{"formula": "BaHfSe3", "sg": "Pnma", "xc": "r2SCAN meta-GGA", "magnetic moment per atom [μB per atom]": 0.00}
{"formula": "K6CdO4", "sg": "P6_3mc", "xc": "r2SCAN meta-GGA", "magnetic moment per atom [μB per atom]": 0.00}
{"formula": "CdIn2Se4", "sg": "P-42m", "xc": "r2SCAN+rVV10", "magnetic moment per atom [μB per atom]": 0.00}
{"formula": "cobalt triphosphide skutterudite", "xc": "GGA-PBE", "magnetic moment per atom [μB per atom]": 0.00}
{"formula": "KRh5ZnP2", "sg": "P4/mmm", "xc": "r2SCAN meta-GGA", "remark": "the magnetic order is undecided", "magnetic moment per atom [μB per atom]": 0.00}
{"formula": "LiFeO2", "sg": "P41212", "xc": "r2SCAN+U", "magnetic moment per atom [μB per atom]": 0.00}
{"formula": "pseudo-scheelite thallium pertechnetate", "xc": "r2SCAN meta-GGA", "magnetic moment per atom [μB per atom]": 0.00}
{"formula": "Y2In3N5", "sg": "Cmcm", "xc": "r2SCAN meta-GGA", "magnetic moment per atom [μB per atom]": 0.00}